| formula | case | theory | remark | result |
|---|---|---|---|---|
| interstitial H near the interface of GeO2 on Ge(110) | 1.8 Å into the amorphous GeO2 from interface 2, bonded to 1 O at charge +1, bonded to 1 O at charge -1 | HSE06 | one site in one model; the H stays a proton, with its electrons on the stack's own atoms; this method missed its lab check | isotropic hyperfine coupling constant A<sub>iso</sub> of the 73Ge nucleus with the most spin density, charge state 0 -273.6 MHz |
| O vacancy with added H and F near the interface of SiO2 on Si0.75Ge0.25(001) strained to Si | z = 0.3 Å into Si<sub>0.75</sub>Ge<sub>0.25</sub>, with z = 0 at interface 1 | HSE06 | one site in one model; this method missed its lab check | isotropic hyperfine coupling constant A<sub>iso</sub> of the 73Ge nucleus with the most spin density, charge state +1 -25.9 MHz |
| a Ge vacancy near the interface of HfO2/SiO2 on Si0.75Ge0.25(001) strained to Si | 3.1 Å into the Si0.75Ge0.25 from interface 4, the lower (001) face of Si0.75Ge0.25 against SiO2, at a site bonded to 2 Ge + 2 Si | HSE06 | one site in one model; this method missed its lab check | isotropic hyperfine coupling constant A<sub>iso</sub> of the 73Ge nucleus with the most spin density, charge state -1 -156.8 MHz |